SnGe2C3Si2 in P1, +2.4% biaxial strain in the (001) plane by HSE06 → average volume per atom 14.6 Å³/atom
ZnLuAlTe4 in I-4 by LDA → calculated band gap 1.54 eV
Sr2Ti2Sb2OF2 in I4/mmm by AM05 → density of states N(E) averaged over approximately EF ± 0.2 eV 0.417 states/eV per atom
Hf3Zr3PtLi in R3 by LDA (remark: doubtful: it includes the strain energy of another functional's geometry) → formation energy -0.12 eV/atom
Sc4Ru in R-3m by LDA → R(589 nm) 52.15 %, index of refraction at 589 nm 3.606, extinction coefficient at 589 nm 2.988, index of refraction at 193 nm 0.840, extinction coefficient at 193 nm 1.884
CrPt5 in Pm by PBEsol → shortest center-to-vertex distance in the Pt coordination polyhedron 2.631 angstrom, longest Pt bond length in the first coordination shell 2.891 angstrom
Fe2Co7 in P-62m by PET-OMat-S (machine-learned potential) → GH 57.30 GPa, Hill Young's modulus EH 149.9 GPa, elastic stiffness coefficient c11 248.5 GPa, elastic stiffness coefficient c12 77.69 GPa, elastic stiffness coefficient c13 57.27 GPa, elastic stiffness coefficient c33 288.2 GPa
Ta2WVTe8 in P3m1, -1.6% biaxial strain in the (0001) plane by HSE06 → maximum spin magnetic moment on a single atom 1.451 μ_B
In3Ga5Se5S3 in P3m1 by TASK → calculated direct band gap 1.985 eV
Na2CuF4 in P21/c, +2.4% biaxial strain in the (010) plane by HSE06 → net magnetization 0.14 μB per atom
MoInF6 in Fm-3m by TASK → calculated band gap 2.01 eV
Ag2YGaGeO6 in C2, at 6 GPa by HSE06 → calculated direct band gap 3.009 eV, mh* (harmonic average over directions) 1.926 mₑ